Simulation summary

formula & space group & system & method & result \\
\hline
C₂₂H₁₂Se₄ & P-1 & on the lattice of C22H12S4 & r2SCAN+D3(BJ) & mean nearest-neighbor separation 1.246 Å; mean distance between the selenium site and the 2 closest atoms 1.888 Å \\
ordered Ta₁.₅Nb₀.₅O₅ & P1 & +3% uniaxial strain along [100], other dimensions held & r2SCAN & mean nearest-neighbor separation 1.891 Å; shortest O–neighbor distance in the first coordination shell 1.805 Å; first-shell O bond distance (max.) 2.216 Å \\
Al6Si5 & R-3c & +2% uniaxial strain along [0001], other dimensions held & HSE06 & mean nearest-neighbor separation 2.473 Å; shortest Si–neighbor distance in the first coordination shell 2.388 Å; first-shell Si bond distance (max.) 2.616 Å \\
ZnNi₂Y₂ & Immm & +2.25% shear strain between [100] and [010] & r2SCAN & mean nearest-neighbor separation 2.613 Å; shortest Y–neighbor distance in the first coordination shell 2.806 Å; first-shell Y bond distance (max.) 3.526 Å \\
C₁₆H₄Cl₄N₄ & P-1 & +1% biaxial strain in the (010) plane, other dimensions held & r2SCAN+D3(BJ) & mean nearest-neighbor separation 1.319 Å; shortest H–neighbor distance in the first coordination shell 1.081 Å; first-shell H bond distance (max.) 1.083 Å \\
B1 InN & - & -2.4% biaxial strain in the (001) plane, other dimensions held & PBEsol & mean nearest-neighbor separation 2.269 Å; shortest In–neighbor distance in the first coordination shell 2.269 Å; first-shell In bond distance (max.) 2.325 Å \\
ZnRu₄Ta₃ & R-3m & on the lattice of V3Ru4Zn & r2SCAN & mean nearest-neighbor separation 2.545 Å; avg. 1NN shell distance (Ta site) 2.716 Å \\
AlAu₂Li & Fm-3m & - & PBEsol & mean nearest-neighbor separation 2.700 Å; lattice constant a 6.234 Å; mean distance between the lithium site and the 8 closest atoms 2.700 Å \\
ScGeBiTe₄ & - & ultrathin sheet, +3% biaxial strain in its plane & HSE06 & mean nearest-neighbor separation 2.983 Å; vertical height h between the lowest and highest atoms 10.32 Å; shortest Sc–neighbor distance in the first coordination shell 2.876 Å; first-shell Sc bond distance (max.) 3.132 Å \\
CuAgNiCo & Pmm2 & +1% uniaxial strain along [001], other dimensions held & PBEsol & mean nearest-neighbor separation 2.516 Å; shortest Cu–neighbor distance in the first coordination shell 2.564 Å; first-shell Cu bond distance (max.) 2.598 Å \\
In₂Pt₃ & P6₃/mmc & +1.8% shear strain between [0001] and [11-20] & r2SCAN & mean nearest-neighbor separation 2.742 Å; shortest Pt–neighbor distance in the first coordination shell 2.717 Å; first-shell Pt bond distance (max.) 3.005 Å \\
Ga₂AlN₃ & Cmc2₁ & -4.5% uniaxial strain along [001], other dimensions held & PBEsol & mean nearest-neighbor separation 1.880 Å; shortest N–neighbor distance in the first coordination shell 1.859 Å; first-shell N bond distance (max.) 1.925 Å \\
Pt₄TiS₄Se₆ & P3m1 & +6.75% shear strain between [1-100] and [0001] & r2SCAN+D3(BJ) & mean nearest-neighbor separation 2.462 Å; shortest S–neighbor distance in the first coordination shell 2.401 Å; first-shell S bond distance (max.) 2.446 Å \\
Ga₂InAg₃Se₆ & C2/m & +4.5% uniaxial strain along [100], other dimensions held & r2SCAN & mean nearest-neighbor separation 2.672 Å; shortest Ag–neighbor distance in the first coordination shell 2.757 Å; first-shell Ag bond distance (max.) 2.955 Å \\
La2Al4Si4ON & P4/mmm & on the lattice of La2Rh4Si4ON & PBEsol & mean nearest-neighbor separation 2.090 Å; mean distance between the aluminum site and the 4 closest atoms 2.369 Å \\
ZnCaAsI & R-3m & +1.8% shear strain between [1-100] and [0001] & r2SCAN+D3(BJ) & mean nearest-neighbor separation 2.790 Å; shortest Zn–neighbor distance in the first coordination shell 2.539 Å; first-shell Zn bond distance (max.) 2.569 Å \\